Calculated properties

| Compound | System | Functional | Remark | ⁶⁷Zn C_Q magnitude averaged over all sites [MHz] | Mean absolute value of C_Q (e²qQ/h) for ⁶⁷Zn in the 3 ZnO3 polyhedra [MHz] | Mean absolute value of C_Q (e²qQ/h) for ⁶⁷Zn in the 21 ZnO4 polyhedra [MHz] |
|---|---|---|---|---|---|---|
| amorphous InGaZnO₄ with a low mass density of 4.75 g cm⁻³ | 24 Zn atoms, defect-free, quenched sample 7 | r2SCAN with semicore states | such values missed their lab check; a learned potential made the glass | 28.0 | 53.7 | 24.4 |